Calculated properties

Compound, Space group, Case, Method, Remark, top zone-centre optical mode [cm⁻¹]
Pu2O2S, P-3m1, +0.8% uniaxial strain along [0001], r²SCAN, without LO-TO splitting, 403
Ca3AlNSb2, Immm, -, MACE-MPA-0 (machine-learned potential), without LO-TO splitting, 515
monoclinic Ag5Si, C2/m, -, SevenNet-l3i5 (machine-learned potential), without LO-TO splitting, 251
cubic Ba4Ni, Pm-3m, -, GGA-PBEsol, without LO-TO splitting, 99
RbKHfCl6, I-4, -, GGA-PBEsol, without LO-TO splitting, 326
orthorhombic Au3O6Sb, Cmmm, -, SevenNet-l3i5 (machine-learned potential), without LO-TO splitting, 592
hexagonal NbRb2S4V, P-6m2, -, SevenNet-0 (machine-learned potential), without LO-TO splitting, 387
hexagonal CuPd6Sb2, P-62m, -, PET-OMat-S (machine-learned potential), without LO-TO splitting, 207